r²SCAN gives DyFeC in P42/mmc, No. 131 (remark: 4f moments left out) a largest atomic moment of 2.01 μB, a magnetisation of 0.00 T, a size of the spin polarisation at Fermi level of 0.00 % and a lead of parallel spins over the best other order of -198 meV per magnetic atom. r²SCAN predicts that SiSe2 in Ibam, No. 72 has a net moment of 0.00 μB per atom.